Simulation summary

Formula & Symmetry & System & Theory & Remark & Result \\
\hline
BiNbSe4 & P-4m2 & - & PBE & doubtful & electronic density of states near the Fermi level (within about 0.2 eV) 0.331 states/eV per atom \\
CdSiNSb & P3m1 & +1.5% uniaxial strain along [1-100] & r²SCAN & - & lowest optical phonon frequency at Γ (imaginary shown as negative) 68.83 cm⁻¹ \\
W2S3Te & Pmn21 & - & r2SCAN+D3(BJ) & - & formation energy -0.74 eV per atom \\
ZrSiN2O & Cm & cell parameters taken from GeSiN2O & PBE & - & mean nearest-neighbor separation 1.771 Å; mean Zr-site bond distance (CN = 4) 2.019 Å \\